Computed values

Compound; Symmetry; Functional; Surface energy γ [J m⁻²]
Nb13Ta3(113) slab; #38; r²SCAN; 2.61